[Ge(C2H4NO2)(OH)3(H2O)]⁰(aq), distorted octahedral, singlet, ligand bound by 1 amine N and 1 carboxyl O; ligand, in any protonation state: glycinate by B3LYP-D4/C-PCM with no outer waters => Ge–O_carboxyl bond distance 1.954 Å, Ge–N(amine) bond length 2.058 Å, shortest Ge–O(hydroxo) bond distance 1.824 Å, d_max(Ge–OH) 1.835 Å, distance between germanium and the coordinated water oxygen 2.280 Å